Calculations on the etch step (*Si)2GeCl2 + HCl(g) → (*Si)GeCl3 + *SiH (HCl breaking the Ge-Si back bond; once the site has reacted with 1 HCl) on (2×1)-reconstructed Si0.5Ge0.5(100) surface with each dimer atom terminated by one chlorine atom (Ge site with initial bond lengths Ge-Cl 2.17, 2.19 Å and Ge-Si 2.41, 2.43 Å, breaking the 2.43 Å bond, 1.22 nm² cell) with HSE06-D3(BJ)//r2SCAN+rVV10 (remark: r2SCAN+rVV10 missed its lab check on barriers; includes the strain of a crowded layer; one random arrangement of the alloy) yield a reaction barrier measured from the adsorbed initial state of 1.93 eV, a transition-state energy relative to the separated reactants of 1.72 eV, a reverse activation energy of 2.00 eV and an overall reaction barrier, taken as the greatest climb from any state to one after it of 1.93 eV.
With RPBE//rev-vdW-DF2, we obtain for the elementary step SiH4* → SiH3* + H* on NiSi2(111) (Si termination) with CO pre-adsorbed at 7.8 per nm² (slab area 1.15 × 10⁻¹⁴ cm² per cell) (remark: the layer has a lower arrangement that the search missed; counts from the reactant's rearranged layer; the top may be too high, as its layer is in a higher form than the reactant's; the layer is metastable; only an estimate, as no saddle converged) a transition-state energy referenced to the vapor-phase reactant of 1.20 eV.
Calculations on the reaction WH2Cp2(g) + 10 H2O2(g) → W(s) + 10 CO2(g) + 16 H2(g) with CCSD(T) with measured sublimation enthalpies yield a ΔH_rxn(298 K) of -29.26 eV.
With RPBE//r2SCAN+rVV10, we obtain for the reaction Br* + H* → HBr(g) (recombinative desorption) at neighbouring atoms of two dimers in one row (Ge-Br and Sn-H) on H/Ge(001)-(2×1), H-covered everywhere but the reaction site (slab model with a 2.56 nm² lateral cell) (remark: not checked against measurements) a reaction energy to the separated products of 1.39 eV, a surface reaction energy excluding product desorption of 1.40 eV and an energy of desorption of the gaseous product of 0.00 eV.
Calculations on a Ga–Zn defect pair (Ga_Al–Zn_Al) in alpha-alumina [R-3c] (charge 0, spin 1/2, about C1 symmetry, nucleus: O with 4 Al at 1.87 to 2.01 Å, 2.52 Å from the atom with the most spin) with DFT-HSE06 (remark: HSE06, which gave the structure, may spread the hole too far) yield a smallest-magnitude principal value of the ¹⁷O hyperfine tensor of 4.10 MHz, a principal component of A(¹⁷O) with the second-largest magnitude of 4.18 MHz, a ¹⁷O HFC principal value A_ii (greatest in magnitude) of -52.5 MHz and a core contribution to the ¹⁷O Fermi contact term of 15.7 MHz.
Calculations on one impact of a neutral 15 eV Ar atom on p(2×1)-O/Mo(110) with O at 0.5 ML in 3-fold hollow sites (incidence 0° from the normal, target 0.1 Å from the outermost atom, O, straight path 0.10 Å from O elevated 1.1 Å above the top and 1.65 Å from Mo at the top, T_slab = 0 K, depth counted down from the host's highest atom, negative above) with r2SCAN molecular dynamics (remark: one trajectory, not a mean) yield a projectile kinetic energy at 94.7 fs of 1.72 eV, a projectile kinetic energy at 115.7 fs of 1.83 eV, a projectile kinetic energy at 136.7 fs of 1.84 eV and a projectile kinetic energy at 157.7 fs of 1.82 eV.
With HSE06 on r2SCAN geometries, we obtain for an In atom (bonded to 6 O; 2.89 Å from the defect) at interstitial H (charge -1; as a hydroxyl; nearest metals In at 2.5 Å, In at 2.6 Å, In at 2.8 Å, In at 2.9 Å and In at 3.0 Å) in amorphous In2O3 (a-In2O3) (remark: such values missed their lab check, which had only other elements; a learned potential made the glass; it may ionize in a larger cell; metals trap two of the electrons, and in HSE06 such forms are almost never as stable as charge +1; includes a lasting rearrangement of the glass) a QCC C_Q for In-115 of -114 MHz.
With r2SCAN+rVV10, we obtain for the band of the rock of CH3 bonded to N (mixed with the rock of CH3 bonded to C; the higher in wavenumber of 2 such; 2 modes per cell) at the reacting site before the step O-H* + (O)2Hf(NEtMe)2* → (O)3Hf(NEtMe)* + HNEtMe (earlier: Hf(NEtMe)4 binds at O-H and loses NEtMe as HNEtMe, then the grafted group loses NEtMe as HNEtMe to another O-H) on a-SiO2 (4.1 OH/nm²) (computational cell 1.5 nm² in area) (remark: such values missed their lab check in r2SCAN+rVV10; one small patch, and a learned potential made the glass) a harmonic vibrational frequency of the band's lowest mode of 1235 cm^-1 and a harmonic vibrational frequency of the band's highest mode of 1240 cm^-1.